crystal & space group & method & remark & result \\
\hline
CrB-type VB & Cmcm & r²SCAN + Boltzmann transport & this method missed its lab check & λ_a at 295 K, electron mean free path from (ρλ)_a/ρ_ph,a 13.7 nm; EMFP at 295 K, ∥ b (ρλ product / phonon-limited resistivity) 13.8 nm; λ_c at 295 K, electron mean free path from (ρλ)_c/ρ_ph,c 13.4 nm; current-weighted average electronic mean free path in the a direction at 295 K 15.1 nm; current-weighted average electronic mean free path in the b direction at 295 K 15.1 nm; c-axis electron mean free path at 295 K (current-weighted average) 14.6 nm \\
fluorite-type Ga2Au & - & r²SCAN + SOC + Boltzmann transport & the same calculation in r2SCAN missed its lab check & EMFP at 295 K (ρλ product / phonon-limited resistivity) 10.2 nm; electronic mean free path at 295 K, weighted by contribution to the current 10.9 nm \\
L12 NbZn3 & Pm-3m & RPBE + Boltzmann transport & the same calculation in r2SCAN missed its lab check & EMFP at 295 K (ρλ product / phonon-limited resistivity) 12.4 nm; electronic mean free path at 295 K, weighted by contribution to the current 13.2 nm \\
purple gold (Al2Au) & - & r²SCAN + SOC + Boltzmann transport & the same calculation in r2SCAN missed its lab check & EMFP at 295 K (ρλ product / phonon-limited resistivity) 16.4 nm; electronic mean free path at 295 K, weighted by contribution to the current 17.6 nm \\
Ca2MgPd2 & Immm & r²SCAN + Boltzmann transport & this method missed its lab check & λ_a at 295 K, electron mean free path from (ρλ)_a/ρ_ph,a 21.1 nm; EMFP at 295 K, ∥ b (ρλ product / phonon-limited resistivity) 19.4 nm; λ_c at 295 K, electron mean free path from (ρλ)_c/ρ_ph,c 19.7 nm; current-weighted average electronic mean free path in the a direction at 295 K 21.8 nm; current-weighted average electronic mean free path in the b direction at 295 K 20.5 nm; c-axis electron mean free path at 295 K (current-weighted average) 21.6 nm \\
cubic ZrAl3 & - & r²SCAN + SOC + Boltzmann transport & the same calculation in r2SCAN missed its lab check & EMFP at 295 K (ρλ product / phonon-limited resistivity) 9.87 nm; electronic mean free path at 295 K, weighted by contribution to the current 10.4 nm \\
Os2Lu & P63/mmc & RPBE + Boltzmann transport & the same calculation in r2SCAN missed its lab check; the mean free path is too short for Boltzmann transport to be reliable & λ_a at 295 K, electron mean free path from (ρλ)_a/ρ_ph,a 1.41 nm; λ_c at 295 K, electron mean free path from (ρλ)_c/ρ_ph,c 1.40 nm; current-weighted average electronic mean free path in the a direction at 295 K 1.73 nm; c-axis electron mean free path at 295 K (current-weighted average) 1.60 nm \\
L12 Ir3Zr & Pm-3m & r²SCAN + Boltzmann transport & this method missed its lab check & EMFP at 295 K (ρλ product / phonon-limited resistivity) 9.21 nm; electronic mean free path at 295 K, weighted by contribution to the current 11.5 nm \\
Ru2MgSc3 & P4/mmm & r²SCAN + Boltzmann transport & this method missed its lab check & λ_a at 295 K, electron mean free path from (ρλ)_a/ρ_ph,a 10.2 nm; λ_c at 295 K, electron mean free path from (ρλ)_c/ρ_ph,c 10.8 nm; current-weighted average electronic mean free path in the a direction at 295 K 11.4 nm; c-axis electron mean free path at 295 K (current-weighted average) 11.8 nm \\
Ir3Mo & P63/mmc & RPBE + Boltzmann transport & the same calculation in r2SCAN missed its lab check & λ_a at 295 K, electron mean free path from (ρλ)_a/ρ_ph,a 6.14 nm; λ_c at 295 K, electron mean free path from (ρλ)_c/ρ_ph,c 5.60 nm; current-weighted average electronic mean free path in the a direction at 295 K 7.15 nm; c-axis electron mean free path at 295 K (current-weighted average) 6.94 nm \\
NiSi2 & Fm-3m & RPBE + Boltzmann transport & the same calculation in r2SCAN missed its lab check & EMFP at 295 K (ρλ product / phonon-limited resistivity) 10.9 nm; electronic mean free path at 295 K, weighted by contribution to the current 12.3 nm \\
In3Ni2 & P-3m1 & r²SCAN + SOC + Boltzmann transport & the same calculation in r2SCAN missed its lab check & λ_a at 295 K, electron mean free path from (ρλ)_a/ρ_ph,a 20.0 nm; λ_c at 295 K, electron mean free path from (ρλ)_c/ρ_ph,c 20.8 nm; current-weighted average electronic mean free path in the a direction at 295 K 21.3 nm; c-axis electron mean free path at 295 K (current-weighted average) 22.4 nm \\
alpha-Mg & - & PBEsol + Boltzmann transport & - & λ_a at 295 K, electron mean free path from (ρλ)_a/ρ_ph,a 24.7 nm; λ_c at 295 K, electron mean free path from (ρλ)_c/ρ_ph,c 26.4 nm; current-weighted average electronic mean free path in the a direction at 295 K 26.2 nm; c-axis electron mean free path at 295 K (current-weighted average) 27.6 nm \\
CoMo2B2 & Immm & r²SCAN + Boltzmann transport & this method missed its lab check & λ_a at 295 K, electron mean free path from (ρλ)_a/ρ_ph,a 5.07 nm; EMFP at 295 K, ∥ b (ρλ product / phonon-limited resistivity) 5.37 nm; λ_c at 295 K, electron mean free path from (ρλ)_c/ρ_ph,c 5.17 nm; current-weighted average electronic mean free path in the a direction at 295 K 5.40 nm; current-weighted average electronic mean free path in the b direction at 295 K 5.84 nm; c-axis electron mean free path at 295 K (current-weighted average) 5.54 nm \\
B2 CuSc & Pm-3m & r²SCAN + Boltzmann transport & this method missed its lab check & EMFP at 295 K (ρλ product / phonon-limited resistivity) 4.12 nm; electronic mean free path at 295 K, weighted by contribution to the current 4.25 nm \\
RhMg2 & I4/mmm & PBEsol + Boltzmann transport & the same calculation in r2SCAN missed its lab check & λ_a at 295 K, electron mean free path from (ρλ)_a/ρ_ph,a 21.2 nm; λ_c at 295 K, electron mean free path from (ρλ)_c/ρ_ph,c 21.3 nm; current-weighted average electronic mean free path in the a direction at 295 K 22.5 nm; c-axis electron mean free path at 295 K (current-weighted average) 22.4 nm \\
Hf2PbC & P63/mmc & PBEsol + Boltzmann transport & the same calculation in r2SCAN missed its lab check & λ_a at 295 K, electron mean free path from (ρλ)_a/ρ_ph,a 8.71 nm; λ_c at 295 K, electron mean free path from (ρλ)_c/ρ_ph,c 8.03 nm; current-weighted average electronic mean free path in the a direction at 295 K 9.31 nm; c-axis electron mean free path at 295 K (current-weighted average) 8.71 nm \\
L12 Ir3V & - & r²SCAN + Boltzmann transport & this method missed its lab check & EMFP at 295 K (ρλ product / phonon-limited resistivity) 9.99 nm; electronic mean free path at 295 K, weighted by contribution to the current 11.8 nm \\
Ti2InC & P63/mmc & RPBE + Boltzmann transport & the same calculation in r2SCAN missed its lab check & λ_a at 295 K, electron mean free path from (ρλ)_a/ρ_ph,a 16.3 nm; λ_c at 295 K, electron mean free path from (ρλ)_c/ρ_ph,c 17.7 nm; current-weighted average electronic mean free path in the a direction at 295 K 18.2 nm; c-axis electron mean free path at 295 K (current-weighted average) 17.9 nm \\
epsilon-NiIn & P6/mmm & RPBE + Boltzmann transport & the same calculation in r2SCAN missed its lab check & λ_a at 295 K, electron mean free path from (ρλ)_a/ρ_ph,a 10.9 nm; λ_c at 295 K, electron mean free path from (ρλ)_c/ρ_ph,c 14.5 nm; current-weighted average electronic mean free path in the a direction at 295 K 13.4 nm; c-axis electron mean free path at 295 K (current-weighted average) 15.7 nm \\
MgZn2-type Os2Sc & - & PBEsol + Boltzmann transport & the same calculation in r2SCAN missed its lab check; the mean free path is too short for Boltzmann transport to be reliable & λ_a at 295 K, electron mean free path from (ρλ)_a/ρ_ph,a 1.86 nm; λ_c at 295 K, electron mean free path from (ρλ)_c/ρ_ph,c 1.90 nm; current-weighted average electronic mean free path in the a direction at 295 K 2.17 nm; c-axis electron mean free path at 295 K (current-weighted average) 2.12 nm \\
Y2Rh3Ge & R-3m & PBEsol + Boltzmann transport & the same calculation in r2SCAN missed its lab check & λ_a at 295 K, electron mean free path from (ρλ)_a/ρ_ph,a 5.01 nm; λ_c at 295 K, electron mean free path from (ρλ)_c/ρ_ph,c 5.00 nm; current-weighted average electronic mean free path in the a direction at 295 K 5.91 nm; c-axis electron mean free path at 295 K (current-weighted average) 5.40 nm \\
Ni2YGe2 & I4/mmm & PBEsol + Boltzmann transport & the same calculation in r2SCAN missed its lab check & λ_a at 295 K, electron mean free path from (ρλ)_a/ρ_ph,a 4.19 nm; λ_c at 295 K, electron mean free path from (ρλ)_c/ρ_ph,c 5.88 nm; current-weighted average electronic mean free path in the a direction at 295 K 5.55 nm; c-axis electron mean free path at 295 K (current-weighted average) 6.70 nm \\
PtCu3 & Pm-3m & r²SCAN + Boltzmann transport & this method missed its lab check & EMFP at 295 K (ρλ product / phonon-limited resistivity) 28.0 nm; electronic mean free path at 295 K, weighted by contribution to the current 30.9 nm \\
Li2PdGa & F-43m & PBEsol + Boltzmann transport & the same calculation in r2SCAN missed its lab check & EMFP at 295 K (ρλ product / phonon-limited resistivity) 9.88 nm; electronic mean free path at 295 K, weighted by contribution to the current 10.4 nm \\
D011 NiAl3 & - & r²SCAN + Boltzmann transport & this method missed its lab check & λ_a at 295 K, electron mean free path from (ρλ)_a/ρ_ph,a 12.6 nm; EMFP at 295 K, ∥ b (ρλ product / phonon-limited resistivity) 10.3 nm; λ_c at 295 K, electron mean free path from (ρλ)_c/ρ_ph,c 10.9 nm; current-weighted average electronic mean free path in the a direction at 295 K 14.8 nm; current-weighted average electronic mean free path in the b direction at 295 K 11.6 nm; c-axis electron mean free path at 295 K (current-weighted average) 12.2 nm \\
theta-Al2Cu & I4/mcm & PBEsol + Boltzmann transport & the same calculation in r2SCAN missed its lab check & λ_a at 295 K, electron mean free path from (ρλ)_a/ρ_ph,a 16.0 nm; λ_c at 295 K, electron mean free path from (ρλ)_c/ρ_ph,c 13.4 nm; current-weighted average electronic mean free path in the a direction at 295 K 17.3 nm; c-axis electron mean free path at 295 K (current-weighted average) 15.0 nm \\
MgCu4In & F-43m & r²SCAN + Boltzmann transport & this method missed its lab check & EMFP at 295 K (ρλ product / phonon-limited resistivity) 9.73 nm; electronic mean free path at 295 K, weighted by contribution to the current 11.0 nm \\
In2Pt & Fm-3m & RPBE + Boltzmann transport & the same calculation in r2SCAN missed its lab check & EMFP at 295 K (ρλ product / phonon-limited resistivity) 14.2 nm; electronic mean free path at 295 K, weighted by contribution to the current 15.0 nm \\
Ni2YSi2 & I4/mmm & r²SCAN + SOC + Boltzmann transport & the same calculation in r2SCAN missed its lab check & λ_a at 295 K, electron mean free path from (ρλ)_a/ρ_ph,a 5.55 nm; λ_c at 295 K, electron mean free path from (ρλ)_c/ρ_ph,c 7.16 nm; current-weighted average electronic mean free path in the a direction at 295 K 6.87 nm; c-axis electron mean free path at 295 K (current-weighted average) 8.11 nm \\
Sc2RuIn & P4/mmm & PBEsol + Boltzmann transport & the same calculation in r2SCAN missed its lab check & λ_a at 295 K, electron mean free path from (ρλ)_a/ρ_ph,a 12.5 nm; λ_c at 295 K, electron mean free path from (ρλ)_c/ρ_ph,c 12.2 nm; current-weighted average electronic mean free path in the a direction at 295 K 13.8 nm; c-axis electron mean free path at 295 K (current-weighted average) 12.5 nm \\
rock-salt LuS & - & r²SCAN + Boltzmann transport & this method missed its lab check; the phonons aren't converged; the mean free path is too short for Boltzmann transport to be reliable & EMFP at 295 K (ρλ product / phonon-limited resistivity) 3.56 nm; electronic mean free path at 295 K, weighted by contribution to the current 3.63 nm \\